Within r²SCAN, ScW₃ReB₅ [#63] is found to have a volume of 10.5 Å³/atom.